Calculated properties

1. CHCC adsorbed on Al/Co-terminated CoAl(110) precovered with 6.6 O per nm², 0.91 nm² cell: RPBE//rev-vdW-DF2 (remark: the same calculation in rev-vdW-DF2 missed its lab check on clean surfaces) ΔE_form (ref. CH4(g) and H2(g)) 5.16 eV, adsorption energy relative to that on the clean surface (positive = destabilized) -0.26 eV
2. polar orthorhombic (Pca21) ZrO2 with Mg on 6.25% of the cation sites and Mo on 6.25% of the cation sites, mechanically free, single SQS configuration Zr28Mg2Mo2O64, uniform polarization flip, spacer layers turn polar and polar layers turn into spacers: r2SCAN+rVV10 (remark: not checked against measurements) ΔE between final and initial polarization states, E_final − E_initial, with dopants kept on their original sites 4.9 meV per formula unit, spontaneous polarization Ps (half the switched charge along c) 52.2 μC/cm²
3. non-crystalline SiO2 having 1.4 free OH groups per nm² of surface, recoil ejection of Si from the surface, PKA: Si with 4 Si–O bonds to the surface, depth from topmost atom: 1.27 Å, direction: outward normal, cell: 1.45 nm², temperature: 0 K: HSE06 on r2SCAN geometries (remark: not checked against measurements; a learned potential made the glass) energy cost of removing a neutral silicon atom with all atomic positions fixed 19.54 eV
4. 4-layer MoS2 slab in the AbA-BcB-CaC-AcA configuration, atomic planes listed from the bottom, A/B/C for anions and a/b/c for cations: optB86b-vdW (remark: not checked against measurements; this method probably binds layers somewhat too strongly) interlayer binding energy per interface 25.26 meV/Å²
5. orthorhombic TiSi2 [Cmcm, no. 63], diffusion of interstitial bromine, Br on the Si site with that atom kicked out in the ground state, along the fastest diffusion direction, [001], HBr and H2 at 1 bar each, assuming a dilute solution and no compound formation: RPBE + harmonic transition-state theory on rescaled r2SCAN geometries and vibrations (remark: not checked against measurements; the lowest interstitial has a host atom off its site, which may take a high barrier to reach; the small cell strains the saddle, raising its energy; one hop wasn't confirmed by a DFT saddle, so a barrier may be higher; a lower path may have been missed; reaching this path from the most stable site may cost more) base-10 logarithm of the permeability in atoms per meter per second at 100 °C -106.8, base-10 logarithm of the permeability in atoms per meter per second at 400 °C -51.5, base-10 logarithm of the permeability in atoms per meter per second at 800 °C -25.8
6. reaction Ir(EtCp)* → Ir* + (EtCp)* on Ir(100): rev-vdW-DF2 (remark: this method puts whole depositions too far uphill) reaction energy with each species adsorbed separately -0.03 eV
7. amorphous SiO2 with one OH group per six Si atoms (Si36O75H6 model), reaction Si-OH + CH3OH → Si-OCH3 + H2O of one molecule with one Si-OH bond, at one typical 1.61 Å bond of the attacked SiO4 unit, leaving O attached to 1 H and 1 Si, its other bond at 123° to this one: rev-vdW-DF2 on r2SCAN+rVV10 geometries (remark: not checked against measurements; the glass is a bond-switching model; other bonds change too) relative energy ΔE of the reactant complex (free gas + empty glass = 0) -0.63 eV
8. hydroxylated m-HfO2(001) (7.6 μ-OH per nm²), band of the Hf-O stretch of O bonded to two Hf (mixed with the antisymmetric Hf-O stretch of O bonded to three Hf; skeletal bend at Hf bonded to Cl and four O; one mode per cell) at the reacting site after the step O-H* + (O)2HfCl2* → (O)3HfCl* + HCl (earlier: HfCl4 binds at O-H and loses Cl as HCl, then the grafted group loses Cl as HCl to another O-H; one surface proton had also moved), computational cell 1.1 nm² in area: r2SCAN+rVV10 (remark: the product may have lower forms; less sure, as it couples to atoms that were held) relative contribution of the named vibration to the band 44 %
9. adsorbate-free Al(111), band of the symmetric C-H stretch of CH3 bonded to Si (3 modes per cell) at the reacting site after the step SiMe3(NMe2) → SiMe3* + NMe2*, computational cell 1.1 nm² in area: rev-vdW-DF2 (remark: the product may have lower forms) ⟨d⟩ of the stretching bonds 1.105 Å
10. COOH adsorbed on Ru(0001) precovered with 1.3 cod per nm², 1.59 nm² cell, cod: 1,5-cyclooctadiene: rev-vdW-DF2 shortest O-Ru distance (adsorbate O, surface Ru) 2.18 Å, shortest C-Ru distance (adsorbate C, surface Ru) 2.02 Å, largest O-C bond length inside the adsorbate 1.35 Å, intramolecular O–H bond length of the adsorbed species 0.98 Å
11. the gas-phase protolysis Rh(NH2)3F3 + NH3 → Rh(NH2)4F2 + HF: ωB97M-V on a saddle from the learned potential OrbMol-v2 (remark: not checked against measurements; DFT didn't confirm this saddle; spin-contaminated) saddle-point electronic energy relative to the reactant asymptote on the doublet potential energy surface 89.0 kJ mol⁻¹
12. β-Ga2O3 [C2/m, no. 12], substitutional sodium impurity at the gallium site, 6-fold O-coordinated Ga site, mean distance 2.00 Å, total magnetic moment 1 μB for q = -1 and 0 μB for q = -2: DD-r2SCAN + one-dimensional multiphonon theory with HSE06 coupling (remark: the host also self-traps holes; from an extrapolated curve; such values missed their lab check badly, and real capture can be far faster) hole capture cross-section σp at room temperature via direct multiphonon emission, defect charge q = -2 before capture 2.3e-15 cm²